formula	space group	system	experiment	method	remark	result
Sn$_3$Zr$_2$S$_2$Se$_8$	P3m1	-	-	HSE06+D3	-	calculated energy band gap 1.10 eV
ordered HgS$_{0.75}$Se$_{0.25}$	P$\bar{4}$m2	-	-	GGA-PBEsol	-	frequency of the lowest Γ-point optical mode (negative values denote imaginary frequencies) 17.84 cm⁻¹
AlRbSe$_2$O$_8$	P$\bar{3}$m1	external pressure of 16 GPa	-	GGA-PBEsol	-	V/N 12.3 Å^3/atom
CoF$_3$	Pm$\bar{3}$m	-	-	MACE-MPA-0 (machine-learned potential)	-	B$_0$ 68 GPa
TiCuInCl$_6$	P312	-	-	GGA-PBEsol	-	V/N 25.1 Å^3/atom
NiPd$_4$Co$_3$	Pmm2	-0.5% uniaxial deformation along [010]	-	GGA-PBEsol	-	longest center-to-vertex distance in the Pd coordination polyhedron 2.699 angstrom; mean lateral strain ε$_{lat}$ 0.151 %
Al$_4$VCr$_3$	P4/mmm	-	-	PBEsol+SOC	-	magnetization M 1.09 μB/atom
MoCs$_2$I$_6$	P$\bar{3}$m1	-	-	HSE	-	magnetization M 0.22 μB/atom
AlCsS$_2$	C2/c	-0.75% uniaxial deformation along [010]	-	GGA-PBEsol	-	CBM effective mass 0.32 mₑ
GeSe	F$\bar{4}$3m	-	GeSe (orthorhombic): band gap = 1.2 eV (approximate value)	rev-vdW-DF2	-	calculated energy band gap 0.00 eV
InPt$_2$	P6$_3$/mmc	external pressure of 15 GPa	-	HSE	-	electronic DOS in a window of about ±0.2 eV centered on the Fermi energy 0.193 states/eV per atom
Ga$_2$MgGeO$_6$	R3	-	-	rSCAN	doubtful: it includes the strain energy of another functional's geometry	enthalpy of formation -2.25 eV per atom
BiAgCa	P6$_3$mc	external pressure of 6 GPa	-	LDA+SOC	-	V/N 22.5 Å^3/atom
ordered Ga$_{0.875}$Al$_{0.125}$N	Cm	-	-	r²SCAN	-	calculated direct band gap 2.559 eV
RhCrHf$_2$	P4/mmm	keeping the Ti$_2$CrRh lattice	-	r2SCAN+SOC	-	electronic DOS in a window of about ±0.2 eV centered on the Fermi energy 0.703 states/eV per atom
NiAs-type NbS	-	-	-	HSE12s	-	electronic DOS in a window of about ±0.2 eV centered on the Fermi energy 0.531 states/eV per atom; average Fermi velocity 6.766 10⁵ m/s
PdSrBr$_6$	R$\bar{3}$	-	-	HSE	-	calculated energy band gap 1.87 eV
NiRhV$_2$	P4/mmm	-	-	SCAN	-	calculated energy band gap 0.00 eV
Mo$_5$Ta$_3$	P4/mmm	-	-	PET-OMAD-S (machine-learned potential)	-	enthalpy of formation -0.16 eV per atom
CsCl$_3$	R$\bar{3}$m	-	-	TASK	-	CBM effective mass 3.57 mₑ
MoTi$_3$HfSe$_{10}$	P3m1	-	-	rev-vdW-DF2	-	enthalpy of formation -1.03 eV per atom
Fe$_2$La$_2$SiGe$_3$	P1	-	-	r2SCAN+rVV10	-	electronic DOS in a window of about ±0.4 eV centered on the Fermi energy 0.537 states/eV per atom
Ni$_9$Pt$_2$Ge	I4/mmm	I4/mmm chemical order, 67% hetero-pairs	-	BEEF-vdW	-	magnetization M 0.36 μB/atom
Pd$_2$B	I4/mcm	-	-	LDA	-	electronic DOS in a window of about ±0.4 eV centered on the Fermi energy 0.392 states/eV per atom
AlBiHfPt2Zr	#82	uniaxial strain ∥ [001]: +2%	-	revPBE0	-	calculated energy band gap 1.83 eV
Bi$_2$Li$_4$Ba	R$\bar{3}$m	-	-	LDA	-	calculated energy band gap 0.36 eV
CuWBa$_2$O$_6$	I4/mmm	-	-	r²SCAN	-	enthalpy of formation -2.53 eV per atom
Ga$_2$MnSr$_2$O$_6$	R$\bar{3}$m	external pressure of 5 GPa	-	r²SCAN	-	a-axis length 5.672 angstrom; lattice parameter c 15.93 angstrom; mass density 5.228 g/cm^3; mean distance to the closest neighbouring atom 1.986 angstrom; mean distance d$_{avg}$ of the 9 nearest atoms from the Sr site 2.843 angstrom
Al$_5$RuCuCo$_2$Pt	Cm	-3% uniaxial deformation along [010]	-	r²SCAN	-	a-axis length 12.15 angstrom; lattice constant b 3.887 angstrom; lattice parameter c 6.938 angstrom; mass density 7.426 g/cm^3; mean distance to the closest neighbouring atom 2.431 angstrom; minimum first-shell coordination distance d$_{min}$ of Al 2.357 angstrom
W$_2$MoBaSe$_3$	P2$_1$/m	-	-	WC	-	electronic DOS in a window of about ±0.4 eV centered on the Fermi energy 0.434 states/eV per atom
TlCrF6	R-3	+1.5% biaxial strain in the (0001) plane, other dimensions held	-	GGA-PBEsol	-	magnetization M 0.38 μB/atom
Nb$_4$HfC$_5$	R$\bar{3}$m	-	-	SevenNet-l3i5 (machine-learned potential)	-	V/N 11.6 Å^3/atom